Computed values

Within r2SCAN, the (010) facet of marcasite LiO₂ in Pnnm (terminated by O over Li, from the bulk band edges) is found to have a conduction band minimum below the vacuum level of 5.24 eV.
The (101̄1) facet of Ni₅Ba₆O₁₅ in R32 (terminated by O over BaO, from the bulk band edges) was studied in r2SCAN+U, where its conduction band minimum below the vacuum level equals 3.09 eV.
Within HSE06, the (310) facet of PdSe₂O₅ in C2/c (terminated by Se (out of SeO₂) over 2 O, O, 2 O (out of SeO₂) and Pd₂Se₂, from the bulk band edges) is found to have a conduction band minimum below the vacuum level of 3.53 eV.
The (101̄0) facet of Ba₃Si₆O₉N₄ in P3 (terminated by O over SiO, from the bulk band edges) was studied in r2SCAN, where its conduction band minimum below the vacuum level equals 1.07 eV.
Within r2SCAN, the (101̄4) facet of geikielite (TiMgO₃) in R3̄ (terminated by O over 2 O, from the bulk band edges) is found to have a conduction band minimum below the vacuum level of 3.59 eV.
Within HSE06, the (101̄) facet of AgYBaO₃ in P2₁/m (terminated by O over YO, from the bulk band edges) is found to have a conduction band minimum below the vacuum level of 1.22 eV.
Within HSE06, the (100) surface of AgAlGeO4 in I-4 (ending in half a plane of O over O, from the bulk band edges) is found to have a conduction band minimum below the vacuum level of 5.32 eV.
Within r2SCAN, the (101̄0) facet of GaMnLa₃S₇ in P6₃ (terminated by a half layer of Mn over S, from the bulk band edges) is found to have a conduction band minimum below the vacuum level of 2.76 eV.
The (110) facet of NbCrO₄ in C2/m (terminated by O over O and Cr, from the bulk band edges) was studied in r2SCAN+U, where its conduction band minimum below the vacuum level equals 3.82 eV.
Within r2SCAN, the (010) surface of AgVTeO5 in P21/c (ending in Ag (out of AgO) over O (out of AgO), O, V, O, Te, O and O, from the bulk band edges) is found to have a conduction band minimum below the vacuum level of 3.76 eV.
The (0001) facet of BeNaAs in P6₃/mmc (terminated by a half layer of Na over BeAs, from the bulk band edges) was studied in HSE06, where its conduction band minimum below the vacuum level equals 0.19 eV.
Within r2SCAN+rVV10, the (001) facet of SnS in Cmcm (terminated by SnS over SnS, from the bulk band edges) is found to have a conduction band minimum below the vacuum level of 4.14 eV. Experiment gives SnS (Pnma) an electron affinity of 3.65 eV (single crystal, 300 K, XPS and IPES).